Calculated properties

| compound | symmetry | system | method | remark | E_vac − E_F [eV] |
|---|---|---|---|---|---|
| Pd₂BaGe(112̄0) surface | R3̄m | t_film = 8.7 Å | PBEsol | - | 3.36 |
| rock-salt neptunium monotelluride(110) surface | - | t_film = 6.5 Å | PBEsol+SOC | - | 3.05 |
| Sn₃Cu₂ | - | thin (0001)-oriented layer, around 13 angstroms thick, outermost tin swapped out for indium | MVS | - | 3.97 |
| BiZnCu | Cmcm | 2D form, number of layers: 2 | vdW-DF2 | doubtful | 4.36 |
| V₂Ti₂ZrN₅(110) surface | I4/mmm | t_film = 4.2 Å | vdW-DF-cx | - | 2.61 |
| Ga₂InRhSc₄(101̄0) surface | R3̄m | t_film = 6.8 Å | PBEsol | - | 3.60 |
| Ga₂HfY₂(100) surface | P4/mbm | t_film = 18.2 Å | LDA | - | 3.35 |
| FeCo4Ni4 | I4/mmm | (001) surface, 5.2 Å film | r2SCAN | - | 4.65 |
| ZrTi2C3 | I4/mmm | (110) surface, 8.9 Å film | r2SCAN | - | 4.13 |
| ZnZr₂C | - | thin (001)-oriented layer, approximately 9 Å thick, indexed in the ordered unit cell, with Cd on the outermost Zn sites | r2SCAN | - | 3.94 |
| α-HgNa(001) surface | - | t_film = 10.3 Å | r2SCAN+D4 | - | 2.69 |
| BiPdCa | - | thin (100)-oriented layer, approximately 11 Å thick, indexed in the ordered unit cell, with Sb on the outermost Bi sites | HSE12 | - | 4.01 |
| B11 AgTi(101) surface | P4/nmm | t_film = 5.4 Å | HISS | - | 3.83 |
| NbRu2RhAl2 | P4mm | (110) surface, 6.5 Å film | PBEsol | - | 4.73 |
| PdNi5 | P-6m2 | (11-20) surface, 5.1 Å film | HSE06 | - | 4.18 |
| Zn₂TiMg(110) surface | Fm3̄m | t_film = 8.9 Å | mBEEF | - | 4.48 |
| Sn₂In₃PdCa₃(101̄0) surface | P6̄2m | t_film = 13.1 Å | BEEF-vdW | - | 3.61 |
| Ag₂AuMg₃(110) surface | P4/mmm | t_film = 9.3 Å | mBEEF | - | 4.16 |
| Al₅Ni₃Pt₂(101) surface | P4/mmm | t_film = 11.6 Å | r2SCAN+rVV10 | - | 4.41 |
| CuAgCo₂(112̄0) surface | R3̄m | t_film = 6.5 Å | PBEsol | - | 4.50 |
| Cu₆Ag(110) surface | Immm | t_film = 6.3 Å | r2SCAN | - | 4.74 |
| HfZr2Zn3 | P4/mmm | (110) surface, 4.6 Å film | r2SCAN+SOC | doubtful: the cell's symmetry or starting geometry may have kept it from a lower structure | 4.20 |
| CaNi4Ge6 | I-42m | (001) surface, 8.7 Å film | MVS | - | 4.68 |
| LaRh2P2 | P4/nmm | (100) surface, 6.2 Å film | PBEsol | - | 3.86 |